DFT results

compound  space group  method  remark  result
rubidium chloride (110) grown on AgCd2GaS4(100)  -  r²SCAN+rVV10  -  interfacial work of separation 0.383 J m⁻²; minimum interfacial distance 2.33 Å; interface dipole barrier -2.13 eV
yttrium nickel aluminum silicide Y3NiAl3Si2  P-62m  r²SCAN  -  shear elastic modulus 70 GPa; Young modulus 169 GPa
cementite-type Pd3P (110) surface  -  r²SCAN  -  surface energy 1.3 J m⁻²
hafnium iron antimonide HfFeSb  F-43m  r²SCAN  -  ΔH_f -0.3 eV per atom
film of lanthanum oxyfluoride (100) on lutetium oxide (110)  -  r²SCAN+rVV10 with HSE06 band edges  -  valence band offset of LaOF with respect to Lu2O3 -0.0279 eV; conduction band offset of LaOF with respect to Lu2O3 0.650 eV
film of aluminum fluoride (10-14) on calcium chromate (101)  -  r²SCAN+rVV10 with HSE06 band edges  -  valence band offset of AlF3 with respect to CaCrO4 -1.76 eV; conduction band offset of AlF3 with respect to CaCrO4 5.42 eV
chromium dioxide (100) grown on neodymium monotelluride (100)  -  r²SCAN+rVV10  -  interfacial work of separation 3.19 J m⁻²; minimum interfacial distance 2.09 Å; work function difference (CrO2 minus NdTe) 3.32 eV
Im-3m Cr(110) on Fd-3m C(110), fit 3  -  r²SCAN+rVV10  -  minimum interfacial distance 1.92 Å
tantalum arsenide (101) grown on cadmium fluoride (111), lattice match 2  -  r²SCAN+rVV10  this method failed a lab check: work of separation  interfacial work of separation 1.68 J m⁻²
Ni3Sn-type Ni3In  -  GGA-PBEsol  -  volume per atom 12 Å3/atom
barium zincate (BaZnO2)  P3121  HSE  -  calculated band gap 3.9 eV
Ru(0001) on Ta2C(01−11) (anti-CdI2 structure)  -  r²SCAN+rVV10  -  interfacial work of separation 4.96 J m⁻²; work of adhesion W_ad (at most 2γ_metal) 4.96 J m⁻²; Young contact angle θ_Y 58.0 °; interfacial separation 2.09 Å
mercury cadmium gallium oxide Hg7CdGa16O32  P-43m  HSE  -  calculated band gap 2.3 eV
Co3GaC  Pm-3m  GGA-PBEsol  -  ΔH_f -0.2 eV per atom
film of hafnium oxide (010) [Pbca] on lanthanum disilicate (011)  -  r²SCAN+rVV10 with HSE06 band edges  -  valence band offset of HfO2 with respect to La2Si2O7 -1.99 eV; conduction band offset of HfO2 with respect to La2Si2O7 -2.93 eV
film of lithium sulfide (110) on zinc selenide (110)  -  r²SCAN+rVV10 with HSE06 band edges  -  valence band offset of Li2S with respect to ZnSe -1.21 eV; conduction band offset of Li2S with respect to ZnSe 0.777 eV